When AgCuSn2 [No. 99] is calculated with LDA, the density of electronic states g(E) within roughly 0.2 eV on either side of the Fermi level is 0.448 states/eV per atom. We ran LDA on Li2MgSn [No. 225] and found that its density of electronic states g(E) within roughly 0.2 eV on either side of the Fermi level is 0.210 states/eV per atom and its ⟨vF⟩ is 8.234 10⁵ m/s. When CuS [No. 131] (+3% uniaxial strain along [110]) is calculated with PBEsol, the density of electronic states g(E) within roughly 0.2 eV on either side of the Fermi level is 0.376 states/eV per atom, the ⟨vF⟩ is 6.483 10⁵ m/s, the strain energy is 0.132 meV atom⁻¹ and the uniaxial stress (+ tensile, − compressive) is 0.102 GPa. When Ni2SO [No. 123] is calculated with r2SCAN (remark: doubtful), the density of electronic states g(E) within roughly 0.2 eV on either side of the Fermi level is 0.746 states/eV per atom and the ⟨vF⟩ is 4.960 10⁵ m/s. When HfN [P-6m2] is calculated with revPBE, the density of electronic states g(E) within roughly 0.2 eV on either side of the Fermi level is 0.748 states/eV per atom. We ran PBEsol on Be3InPAs2 [No. 187] and found that its density of electronic states g(E) within roughly 0.2 eV on either side of the Fermi level is 0.293 states/eV per atom. We ran rev-vdW-DF2 on rock-salt LaSe (at 1.5 GPa) and found that its density of electronic states g(E) within roughly 0.2 eV on either side of the Fermi level is 0.521 states/eV per atom and its ⟨vF⟩ is 8.179 10⁵ m/s. We ran RPBE on hcp Ru (-2.4% biaxial strain in the (10-10) plane, other dimensions held) and found that its density of electronic states g(E) within roughly 0.2 eV on either side of the Fermi level is 0.764 states/eV per atom and its ⟨vF⟩ is 7.061 10⁵ m/s. We ran r2SCAN on ScTiCu2 [No. 123] (-3.6% biaxial strain in the (001) plane) and found that its density of electronic states g(E) within roughly 0.2 eV on either side of the Fermi level is 0.838 states/eV per atom, its ⟨vF⟩ is 2.985 10⁵ m/s, its spin polarization near EF is 26.31 % and its largest atomic spin magnetic moment is 0.557 μB. We ran PBE on NbMoN2 [No. 164] (+2% biaxial strain in the (0001) plane) and found that its density of electronic states g(E) within roughly 0.2 eV on either side of the Fermi level is 0.418 states/eV per atom and its ⟨vF⟩ is 5.585 10⁵ m/s. When ReMoS2Te2 [P3m1] (-2% biaxial strain in the (0001) plane) is calculated with LDA, the density of electronic states g(E) within roughly 0.2 eV on either side of the Fermi level is 0.386 states/eV per atom. When RuCo3GeSi3 [No. 146] (+1.5% biaxial strain in the (0001) plane) is calculated with LDA, the density of electronic states g(E) within roughly 0.2 eV on either side of the Fermi level is 0.762 states/eV per atom, the spin polarization near EF is -18.57 % and the largest atomic spin magnetic moment is 0.156 μB.